Computed values

TASK gives Sc2S2Te (Immm, #71) (ε_biax = +3% in the (001) plane) a theoretical band gap of 1.80 eV.